{"formula": "ordered VMoSi3.5Ge0.5", "sg": "Cm, monoclinic", "xc": "rSCAN", "remark": "doubtful: it includes the strain energy of another functional's geometry", "formation energy referenced to the Cmme phases of VMoGe4 and VMoSi4 [meV per atom]": 10.13}